First-principles data

Formula & Case & Functional & Remark & Energy at the top of the reaction barrier, taking the isolated uncharged passivated site plus NH3 in vacuum as zero [eV] \\
\hline
C_3≡Si• defect near the interface of SiO2 on the polar faces of 4H-SiC & 0.8 Å into the 4H-SiC from interface 1, the Si face, (0001), of 4H-SiC against SiO2, total charge 0, reaction: Si-H + NH3 → Si-NH2 + H2 & RPBE & one path at one site in one model; the bonds that change differ from those named; a higher saddle may be missing; not checked against measurements & 2.92 \\